First-principles data

At the RPBE-D3//r2SCAN+rVV10 level, Si(OEt)4 adsorbed on amorphous InGaZnO4 with 6.9 OH per nm² (coverage 0.86 × 10¹⁴ cm⁻², molecular state) (remark: not checked against measurements; partly dissociated, with a bond stretched by over 18%; one small patch, and a learned potential made the glass; the surface is metastable, as it has a lower form; a bond of the surface opens) shows an energy of adsorption, negative when adsorption is favorable of -1.41 eV.

At the HSE06-D3//r2SCAN+rVV10 level, SiMe3(NHSiMe3) adsorbed on bare anatase TiO2(101) (coverage 0.52 per nm², intact) (remark: not checked against measurements) shows an energy of adsorption, negative when adsorption is favorable of -1.32 eV.